First-principles data

* breaking of the Si-O bond in a cluster model of SiO2, Si(OSiH3)F2-OSiH3, on reaction with HF in the aqueous phase, no further explicit waters, etchant at 1 mol/L, associative path: ωB97M-V/SMD//B3LYP-D4 (remark: this method missed its lab check) Gibbs energy barrier at 25 °C (largest rise from the reactants or any minimum reached first) 107.8 kJ/mol, log10 of the Eyring rate per bond in s⁻¹ (25 °C, 1 mol/L of etchant) -6.1, log10 of the second-order Eyring rate constant per bond in L mol⁻¹ s⁻¹ (25 °C, dilute limit) -6.1
* the aqueous cleavage of the Ge-O bond of Ge(OH)3-OSiH3 (a cluster model of SiGe's oxide) by H2PO4⁻, 3 further explicit waters, etchant at 1 mol/L, an alternative to the lowest path found, associative path: r²SCAN-D4/SMD//B3LYP-D4 (remark: this method missed its lab check) Gibbs energy barrier at 25 °C (largest rise from the reactants or any minimum reached first) 31.9 kJ/mol
* the aqueous cleavage of the Hf-O bond of Hf(OH)3-OSi(OH)3 (a cluster model of a silicate of Hf) by HF, 3 further explicit waters, etchant at 1 mol/L, an alternative to the lowest path found, a path on which the metal first binds the new group: r²SCAN-D4/SMD//B3LYP-D4 (remark: this method missed its lab check; the metal has fewer neighbors than in many solids, so may react far more easily than its film; the metal may hold too few waters; ωB97M-V's barriers on metals are below measured ones; forms with a further bridge, which can be much lower, were left out) Gibbs energy barrier at 25 °C (largest rise from the reactants or any minimum reached first) 60.1 kJ/mol
* aqueous cleavage of the Si-O bond of Si(OH)2-O in the ring Si(OH)2O(SiH2O)3 (a cluster model of SiO2) by F⁻, associative pathway, 3 additional explicit waters, etchant concentration 1 mol/L: ωB97M-V/SMD//B3LYP-D4 (remark: this method missed its lab check) Gibbs energy barrier at 25 °C (largest rise from the reactants or any minimum reached first) 57.9 kJ/mol, log10 of the Eyring rate per bond in s⁻¹ (25 °C, 1 mol/L of etchant) 2.7, log10 of the second-order Eyring rate constant per bond in L mol⁻¹ s⁻¹ (25 °C, dilute limit) 2.7
* the aqueous cleavage of the Al-O bond of Al(OH)2(H2O)-OAl(OH)2(H2O) (a cluster model of Al2O3) by H3PO4, 3 further explicit waters, etchant at 1 mol/L, an alternative to the lowest path found, a path on which the metal first binds the new group: PBE0-D3(BJ)/SMD//B3LYP-D4 (remark: this method missed its lab check; the metal has fewer neighbors than in many solids, so may react far more easily than its film; the metal may hold too few waters; ωB97M-V's barriers on metals are below measured ones; forms with a further bridge, which can be much lower, were left out) Gibbs energy barrier at 25 °C (largest rise from the reactants or any minimum reached first) 46.3 kJ/mol
* HF2⁻-mediated Si–N bond scission in the SiCN model cluster Si(CH3)(OH)2-NHSiH3 in water, associative pathway, 3 additional explicit waters, etchant concentration 1 mol/L: r²SCAN-D4/SMD//B3LYP-D4 (remark: this method missed its lab check; ωB97M-V's Si-N barriers are far below those from measured etch rates) Gibbs energy barrier at 25 °C (largest rise from the reactants or any minimum reached first) 56.8 kJ/mol, log10 of the Eyring rate per bond in s⁻¹ (25 °C, 1 mol/L of etchant) 2.8
* H3PO4-assisted hydrolysis of the Si–O bond in the SiO2 cluster model Si(OH)2F-OSi(OH)3 in aqueous solution, associative pathway, 3 additional explicit waters, etchant concentration 1 mol/L: r²SCAN-D4/SMD//B3LYP-D4 (remark: this method missed its lab check) Gibbs energy barrier at 25 °C (largest rise from the reactants or any minimum reached first) 41.2 kJ/mol, log10 of the Eyring rate per bond in s⁻¹ (25 °C, 1 mol/L of etchant) 5.6
* H2PO4⁻-mediated Si–N bond breaking in the Si(OH)3-N(SiH3)2 cluster model of silicon nitride in water, associative alternative to the lowest reaction path identified, at 1 M etchant with 3 more explicit waters: r²SCAN-D4/SMD//B3LYP-D4 (remark: this method missed its lab check; ωB97M-V's Si-N barriers are far below those from measured etch rates) Gibbs energy barrier at 25 °C (largest rise from the reactants or any minimum reached first) 62.1 kJ/mol
* aqueous cleavage of the Si-O bond of Si(OSi(OH)3)2(OH)-OSi(OH)3 (a cluster model of SiO2) by OH⁻, associative alternative to the lowest reaction path identified, at 1 M etchant with 3 more explicit waters: ωB97M-V/C-PCM//B3LYP-D4 (remark: this method missed its lab check) Gibbs energy barrier at 25 °C (largest rise from the reactants or any minimum reached first) 68.6 kJ/mol
* attack of HF2⁻, accompanied by NH4⁺, that cleaves the Ge–Si bond of Ge(SiH3)(OH)2-SiH3 (a molecular model of SiGe) in water, 3 extra explicit H2O, [preassociated etchant] = 1 M, associative mechanism: ωB97M-V/C-PCM//B3LYP-D4 (remark: this method missed its lab check; ωB97M-V's barriers for Ge and SiGe are far above those from measured etch rates) Gibbs energy barrier at 25 °C (largest rise from the reactants or any minimum reached first) 133.1 kJ/mol, log10 of the Eyring rate per bond in s⁻¹ (25 °C, 1 mol/L of preassociated etchant) -10.5
* the aqueous cleavage of the Ga-O bond of [Ga(OH)3-OSi(OH)3]⁻ (a cluster model of a silicate of Ga) by HF2⁻, 3 further explicit waters, etchant at 1 mol/L, a path on which the metal first binds the new group: ωB97M-V/C-PCM//B3LYP-D4 (remark: this method missed its lab check; continuum solvation is poor at so high a charge; the metal has fewer neighbors than in many solids, so may react far more easily than its film; the metal may hold too few waters; ωB97M-V's barriers on metals are below measured ones; forms with a further bridge, which can be much lower, were left out) Gibbs energy barrier at 25 °C (largest rise from the reactants or any minimum reached first) 42.8 kJ/mol, log10 of the Eyring rate per bond in s⁻¹ (25 °C, 1 mol/L of etchant) 5.3
* the aqueous cleavage of the Si-F bond of Si(OH)3-F by water (helped by H3PO4), 3 further explicit waters, etchant at 1 mol/L, associative path: r²SCAN-D4/SMD//B3LYP-D4 (remark: this method missed its lab check) Gibbs energy barrier at 25 °C (largest rise from the reactants or any minimum reached first) 65.6 kJ/mol, log10 of the Eyring rate per bond in s⁻¹ (25 °C, 1 mol/L of etchant) 1.3
* F⁻-assisted hydrolysis of the Si–N bond in the silicon nitride cluster model Si(OH)3-NH2 in aqueous solution, associative alternative to the lowest reaction path identified, at 1 M etchant with 3 more explicit waters: r²SCAN-D4/SMD//B3LYP-D4 (remark: this method missed its lab check; ωB97M-V's Si-N barriers are far below those from measured etch rates) Gibbs energy barrier at 25 °C (largest rise from the reactants or any minimum reached first) 37.4 kJ/mol
* aqueous cleavage of the Al-F bond of AlF2(H2O)3-F by F⁻, 3 additional explicit water molecules, 1 M etchant, pathway in which the metal first binds the incoming group: ωB97M-V/SMD//B3LYP-D4 (remark: this method missed its lab check; ωB97M-V's barriers on metals are below measured ones) Gibbs energy barrier at 25 °C (largest rise from the reactants or any minimum reached first) 45.7 kJ/mol, log10 of the Eyring rate per bond in s⁻¹ (25 °C, 1 mol/L of etchant) 4.8
* reaction Si(OH)3-SiH2OH + HF2⁻ (Si-Si cleavage, aqueous, Si cluster model), associative pathway, 3 additional explicit waters, etchant concentration 1 mol/L: LC-ωPBE-D3(BJ)/SMD//B3LYP-D4 (remark: this method missed its lab check) Gibbs energy barrier at 25 °C (largest rise from the reactants or any minimum reached first) 85.8 kJ/mol, log10 of the Eyring rate per bond in s⁻¹ (25 °C, 1 mol/L of etchant) -2.2
* rupture of the Si–O bond of Si(OH)2F-OSiH3 (a molecular model of SiO2) by H2PO4⁻-assisted water attack in aqueous medium, associative pathway, 3 additional explicit waters, etchant concentration 1 mol/L: LC-ωPBE-D3(BJ)/SMD//B3LYP-D4 (remark: this method missed its lab check) Gibbs energy barrier at 25 °C (largest rise from the reactants or any minimum reached first) 53.3 kJ/mol, log10 of the Eyring rate per bond in s⁻¹ (25 °C, 1 mol/L of etchant) 3.5
* the aqueous cleavage of the Si-O bond of Si(OH)F2-OSiH3 (a cluster model of SiO2) by water (helped by NH4⁺), 3 further explicit waters, etchant at 1 mol/L, associative path: PBE0-D3(BJ)/SMD//B3LYP-D4 (remark: this method missed its lab check) Gibbs energy barrier at 25 °C (largest rise from the reactants or any minimum reached first) 50.7 kJ/mol, log10 of the Eyring rate per bond in s⁻¹ (25 °C, 1 mol/L of etchant) 3.9
* Ge–F bond cleavage in Ge(OH)3-F by HCl in aqueous solution, 3 extra explicit H2O, [preassociated etchant] = 1 M, associative mechanism: PBE0-D3(BJ)/SMD//B3LYP-D4 (remark: this method missed its lab check) Gibbs energy barrier at 25 °C (largest rise from the reactants or any minimum reached first) 30.1 kJ/mol, log10 of the Eyring rate per bond in s⁻¹ (25 °C, 1 mol/L of preassociated etchant) 7.5
* aqueous cleavage of the Zr-O bond of Zr(OH)3-OSi(OH)3 (a cluster model of a silicate of Zr) by acid hydrolysis with H3O⁺, hydrolytic pathway, 1 M etchant, 3 added explicit waters: PBE0-D3(BJ)/SMD//B3LYP-D4 (remark: this method missed its lab check; the metal has fewer neighbors than in many solids, so may react far more easily than its film; the metal may hold too few waters; ωB97M-V's barriers on metals are below measured ones; forms with a further bridge, which can be much lower, were left out) Gibbs energy barrier at 25 °C (largest rise from the reactants or any minimum reached first) 53.7 kJ/mol, log10 of the Eyring rate per bond in s⁻¹ (25 °C, 1 mol/L of etchant) 3.4
* Y-O bond breaking by H2O in the water-solvated YCl2(H2O)-OY(OH)2(H2O) cluster model of Y2O3, microsolvated by 3 additional waters, hydrolysis in pure water: LC-ωPBE-D3(BJ)/SMD//B3LYP-D4 (remark: this method missed its lab check; the metal has fewer neighbors than in many solids, so may react far more easily than its film; the metal may hold too few waters; ωB97M-V's barriers on metals are below measured ones; forms with a further bridge, which can be much lower, were left out) Gibbs energy barrier at 25 °C (largest rise from the reactants or any minimum reached first) 35.7 kJ/mol, log10 of the Eyring rate per bond in s⁻¹ (25 °C, in pure water) 6.5
* the aqueous cleavage of the Si-N bond of SiF3-N(SiH3)2 (a cluster model of silicon nitride) by HCl, 3 further explicit waters, etchant at 1 mol/L, its parts already together, associative path: DLPNO-CCSD(T)/CBS//B3LYP-D4 plus ωB97M-V/SMD solvation (remark: this method missed its lab check; ωB97M-V's Si-N barriers are far below those from measured etch rates) Gibbs energy barrier at 25 °C (largest rise from the reactants or any minimum reached first) 62.3 kJ/mol, log10 of the Eyring rate per bond in s⁻¹ (25 °C, 1 mol/L of preassociated etchant) 1.9
* cleavage of the Sn–O bond in the tin-oxo resist model cluster Sn(CH3)(OH)2-OSn(OH)2CH3 by aqueous NH3, 3 additional explicit water molecules, 1 M etchant, alternative to the lowest pathway found, incoming group binds to the metal first: LC-ωPBE-D3(BJ)/SMD//B3LYP-D4 (remark: this method missed its lab check; the metal has fewer neighbors than in many solids, so may react far more easily than its film; the metal may hold too few waters; ωB97M-V's barriers on metals are below measured ones; forms with a further bridge, which can be much lower, were left out) Gibbs energy barrier at 25 °C (largest rise from the reactants or any minimum reached first) 26.5 kJ/mol
* the aqueous cleavage of the Si-Si bond of SiH2(OH)-SiH2BH3⁻ (a cluster model of boron-doped silicon) by HF2⁻, 3 further explicit waters, etchant at 1 mol/L, associative path: LC-ωPBE-D3(BJ)/SMD//B3LYP-D4 (remark: this method missed its lab check; continuum solvation is poor at so high a charge) Gibbs energy barrier at 25 °C (largest rise from the reactants or any minimum reached first) 145.3 kJ/mol, log10 of the Eyring rate per bond in s⁻¹ (25 °C, 1 mol/L of etchant) -12.7
* breaking of the Ta-O bond in a cluster model of Ta2O5, TaO(OH)2-OTaO(OH)2, on reaction with H2SO4 in the aqueous phase, route starting with metal binding of the new group, in 1 M pre-associated etchant with 3 extra explicit solvent waters: ωB97M-V/SMD//B3LYP-D4 (remark: this method missed its lab check; the metal has fewer neighbors than in many solids, so may react far more easily than its film; the metal may hold too few waters; ωB97M-V's barriers on metals are below measured ones; forms with a further bridge, which can be much lower, were left out) Gibbs energy barrier at 25 °C (largest rise from the reactants or any minimum reached first) 60.2 kJ/mol, log10 of the Eyring rate per bond in s⁻¹ (25 °C, 1 mol/L of preassociated etchant) 2.3